Computed values

We ran DFT-r2SCAN on an In atom (bonded to 5 O; 3.42 Å from the defect) at an O vacancy holding two H (charge +2; as one H on metal and a hydroxyl; the missing O was bonded to 2 In and 1 Ga; nearest metals Ga at 1.8 Å, In at 2.1 Å, In at 3.0 Å, Ga at 3.7 Å and Ga at 3.7 Å) in glassy InGaZnO4 (remark: not checked against measurements; a learned potential made the glass; without the cell's charged background, about 0.2 eV higher per unit of positive charge; with the core hole its sign may differ) and found that its initial-state In 1s core-level binding energy shift relative to the In average in the defect-free film is -0.07 eV and its initial-state chemical shift of the In 1s XPS binding energy from the same atom's defect-free value is 0.20 eV.
When polar orthorhombic (Pca21) Hf0.5Zr0.5O2 with Ti on 6.25% of the cation sites ((001) film at 0% biaxial strain, one quasi-random Hf15Zr15Ti2O64 cell, uniform polarization reversal with the polar and spacer layers swapping roles) is calculated with HSE06 on r²SCAN+rVV10 geometries, the computed bandgap (at the transition state) is 4.90 eV.
When the reaction CH3CO* → CH3C* + O* on Ru(0001) is calculated with RPBE//rev-vdW-DF2, the forward activation barrier from the adsorbed reactant is 0.96 eV.
We ran RPBE+D4 on Ir(111) under a methylated silica monolayer that faces it with 2 methyl groups and 2 hydroxyl groups per Si8O12 cell (model low-k film) (remark: not checked against measurements; an idealized interface; its dispersion energy is unsure) and found that its adhesion work is 0.341 J m⁻².
We ran DFT-PBEsol on a 2-atom Mo cluster on α-cristobalite SiO2(101) with 4.9 single silanols per nm² (unreacted with the surface) (remark: the same calculation in r2SCAN+rVV10 missed its lab check; may include a change of the surface itself; rests on an intact structure that is metastable against reacting with the surface) and found that its energy of the heaped or upright form less the flat-lying form is -0.23 eV.
We ran PBEsol + Boltzmann transport with a constant mean free path on Cu4LaP3 (#129) (r2SCAN-optimized geometry) (remark: the same calculation in r2SCAN missed its lab check) and found that its Hall carrier concentration nH at 295 K (from the magnitude of the mean RH) is 0.611 ×10²² cm⁻³ and its Hall mobility per nm of mean free path at 295 K is 3.34 cm²/(V s).
When the O_i–Se_Si center in Si-I (q = +2) is calculated with DFT-r2SCAN (remark: such values missed their lab check; one k-point can split like atoms by about 0.3 eV; the frozen core may make Si's shifts 10 to 20% too large), the initial-state Si 2p core-level binding energy shift relative to the pristine crystal for an atom 1.5 Å from the defect center is 1.81 eV, the Si 2p core-electron binding energy shift ΔCEBE referenced to defect-free bulk (initial-state model, mean of 2 atoms at a distance of 2.9 Å from the defect centre) is 1.54 eV, the initial-state Si 2p core-level binding energy shift relative to the pristine crystal for an atom 3.0 Å from the defect center is 0.87 eV, the Si 2p core-electron binding energy shift ΔCEBE referenced to defect-free bulk (initial-state model, mean of 2 atoms at a distance of 3.3 Å from the defect centre) is 0.53 eV, the silicon 2p initial-state chemical shift in binding energy, referenced to the perfect lattice and averaged over the 2 atoms in the lower-valued of 2 distinct sets lying 3.6 Å from the centre of the defect is 0.68 eV and the initial-state chemical shift of the silicon 2p binding energy, referenced to the perfect lattice, for the atom with the higher value of 2 distinct kinds lying 3.6 Å from the centre of the defect is 1.41 eV.
We ran r²SCAN+rVV10 on Hf(NEtMe)4 adsorbed on fluorinated wurtzite ZnO(10-10), with 11.9 F per nm² (molecular adsorption, coverage 0.50 nm⁻²) (remark: the surface is metastable, as it has a lower form; a bond of the surface opens) and found that its shortest Hf(adsorbate)-F(surface) bond length is 2.15 Å, its shortest N(adsorbate)-Zn(surface) bond length is 1.95 Å, its largest-magnitude change in Hf-N bond length on adsorption (signed) is 0.272 Å, its largest-magnitude change in C-N bond length on adsorption (signed) is 0.036 Å and its largest-magnitude change in C-H bond length on adsorption (signed) is -0.010 Å.
When a surface Hf atom (bonded to 6 O, and to Cl of the adsorbate; 1.9 Å below the adsorbate-free surface's top heavy atom; one of 2 alike) beside intact adsorbed TiCl4 on hydroxylated monoclinic HfO2(-111), with 2.3 terminal OH and 2.3 bridging OH per nm² (coverage 0.76 per nm²) is calculated with r²SCAN+rVV10 (remark: a bond of the surface opens), the shortest Hf-O bond distance is 2.01 Å, the largest bonded Hf–O distance is 2.27 Å and the surface–adsorbate Hf–Cl bond length is 2.91 Å.
When vacancy-compensated Er-doped Hf0.5Zr0.5O2 in the antipolar Pbca structure, 6.25% Er on cation sites, 1.56% V_O on O sites (σ = 0, single SQS configuration, Hf15Zr15Er2O63) is calculated with DFT-PBEsol (remark: not checked against measurements), the pseudocubic short-axis length is 5.022 Å, the second-longest pseudocubic lattice parameter is 5.085 Å and the longest pseudocubic lattice parameter is 5.244 Å.
We ran DFT-PBEsol on Si substituting for Co at the Σ3 (112)[1-10] symmetric tilt grain boundary in fluorite CoSi2 (one antisite atom per 1.04 nm²) (remark: not checked against measurements; the fracture surfaces are metastable) and found that its Rice-Wang change in work of separation per antisite atom, with the antisite atom at its most stable site on either fracture surface (negative = embrittling) is -1.51 eV.
We ran rev-vdW-DF2 with HSE06 band edges on interstitial Pd in ZrO2 (Pca21) (with the pure elements as reservoirs) (remark: a lower state may be missing; not checked against measurements) and found that its defect formation energy E^f for a mid-gap Fermi level is 4.89 eV and its most stable charge state with the Fermi level at midgap is 0.00 e.
We ran DFT-r2SCAN on Ru interstitial in hydrogenated amorphous silicon nitride (a-SiN:H, 20 at.% H) (charge 0 e, most stable site in each amorphous cell, cell-averaged) (remark: the glass is a bond-switching model) and found that its net Bader charge of Ru is -0.16 e and its net spin magnetization is 0 μB.
We ran DFT-r2SCAN on the tetragonal polymorph of Hf0.5Zr0.5O2 (P42/nmc) with 12.5% of its cation sites taken by Lu and 12.5% by Nb (σ = 0, single SQS configuration, Hf12Zr12Lu4Nb4O64) (remark: the same calculation in r2SCAN+rVV10 missed its lab check) and found that its total energy difference with respect to the polar Pca2_1 polymorph is 9.1 meV per formula unit.
When the gas-phase reaction HN(CH3)2 + SiCl(OSiH3)3 → HCl + Si(OSiH3)3(N(CH3)2) (second reactant: a molecular model of a chloride; surface modeled: silica) is calculated with ωB97X-D3(BJ), the ΔSTS (298 K, 1 bar, singlet, step 1 of 2, vs. separated reactants) is -234.4 J/(mol K) and the zero-point part of the activation enthalpy with respect to the separated reactants in step 1 of the 2-step singlet mechanism is 14.2 kJ/mol.
When polar orthorhombic ZrO2 (space group 29) with a cation-site Ti fraction of 6.25% ((001) epitaxial film, biaxial strain of 0%, alloy modelled by one Zr30Ti2O64 SQS, spatially uniform switching by oxygen transit through the metal planes, via Pbcm) is calculated with r²SCAN+rVV10 (remark: this method missed its lab check; real films switch at far lower fields), the Ec,int from the path's maximum slope, forward direction is 12.9 MV/cm and the ideal coercive field from the steepest point of the switching energy profile, backward is 12.9 MV/cm.
When RuO4 adsorbed on a-Si3N4 slab terminated by NH2 (4.3 nm⁻²) and NH (4.3 nm⁻²) (simulation cell cross-section 1.16 nm²) is calculated with transition-state theory on optB88-vdW//r²SCAN+rVV10 (remark: not checked against measurements; an electron probably moves on adsorption; its electronic state is in doubt; one patch of a glass that a learned potential made; the slab has a lower form), the kB T² d ln k_des/dT for molecular desorption at 250 °C is 0.78 eV, the 150 °C rate constant for desorption as the intact molecule, as log10(k/s⁻¹) is 8.5, the 250 °C rate constant for desorption as the intact molecule, as log10(k/s⁻¹) is 10.3, the 350 °C rate constant for desorption as the intact molecule, as log10(k/s⁻¹) is 11.5 and the 450 °C rate constant for desorption as the intact molecule, as log10(k/s⁻¹) is 12.3.
When boron ad-atom on a single freestanding sheet of 2H-phase WS2 is calculated with DFT-HSE06 (remark: such values missed their lab check), the ε(2+/+) − Ev is -0.38 eV, the Ec − ε(2+/+) is 2.74 eV and the charge-state transition energy E(+2/+1) on the absolute vacuum scale is -6.50 eV.
We ran DFT-r2SCAN on a Ga atom (bonded to 4 O; 3.13 Å from the defect) at an O vacancy holding one H (charge -1; as H on metal; the missing O was bonded to 3 Ga; nearest metals Ga at 1.3 Å, Ga at 1.8 Å, Ga at 2.5 Å, Ga at 3.0 Å and Ga at 3.1 Å) in glassy Ga2O3 (remark: such values missed their lab check; a learned potential made the glass; metals trap two of the electrons, and in HSE06 such forms are almost never as stable as charge +1) and found that its ⁷¹Ga C_Q is -15.4 MHz and its asymmetry parameter η of the electric field gradient tensor is 0.24.
When the gas-phase ion-pair formation e⁻ + ZnCl(NMe2) → ZnCl⁻ + NMe2⁺ + e⁻ is calculated with B2GP-PLYP-D3(BJ)//ωB97X-D3(BJ) (remark: not checked against measurements; a ground state's spin is unsure; the ion is taken intact, though it has a lower isomer), the minimum energy thermochemically required for the reaction at 0 K is 9.56 eV.
We ran rev-vdW-DF2 on SiHCH3 adsorbed on Si/Ti-terminated C54-TiSi2(131) (axes a < b < c) and found that its Bader net charge Q_ads is -0.27 e, its adsorption-induced work function change at a coverage of one adsorbate per 1.11 nm² is -0.15 eV and its highest adsorbate normal-mode frequency (harmonic approximation) is 3027 cm-1.
When Ti on Mo's site in free-standing monolayer 2H-MoSe2 is calculated with r²SCAN+rVV10 + spin-orbit coupling (remark: such values missed their lab check), the ε(+/0) − Ev is -0.24 eV, the donor ionization energy (+/0) is 1.70 eV, the charge-state transition energy E(+1/0) on the absolute vacuum scale is -5.72 eV, the acceptor ionization energy (0/-) is 0.55 eV, the Ec − ε(0/-) is 0.91 eV and the charge-state transition energy E(0/-1) on the absolute vacuum scale is -4.93 eV.
We ran PBEsol (partly with r²SCAN force constants) + T-matrix and Boltzmann transport on Mg_C in 4H-SiC (4H, C(k) site, q = +4, off-center Mg (vacancy-interstitial-like), no phonon-carrier scattering, n_def = 1×10²⁰ cm⁻³, orientational average) (remark: the same calculation in r2SCAN missed its lab check on dopants that give free carriers; the defect's scattering is probably a little low; from a small supercell, whose images affect the defect strongly; rough, as an atom is too loosely held to be harmonic) and found that its reduction in lattice thermal conductivity at 300 K is 69 % and its increase in thermal resistivity at 300 K is 5.1 m K/kW.
We ran DFT-r2SCAN on vanadium on the aluminum site in wurtzite AlN (#186) (neutral defect with 2 unpaired electrons) and found that its on-site IFC of V (softest axis) is 14.8 eV/Å², its on-site IFC of V (intermediate axis) is 22.2 eV/Å² and its largest eigenvalue of the on-site force-constant matrix of V is 22.2 eV/Å².